First-principles data

Calculations on orthorhombic Fe1 Se5 Ta2 [No. 63] with r2SCAN+rVV10 yield a Fe-projected spin moment magnitude from a calculation with spin-orbit coupling of 2.37 Bohr magnetons.
Calculations on monoclinic Li2 Na1 Np3 Se6 [No. 12] with r2SCAN yield a Np-projected spin moment magnitude from a calculation with spin-orbit coupling of 3.56 Bohr magnetons and a total spin magnetization with SOC of 3.88 μB per formula unit.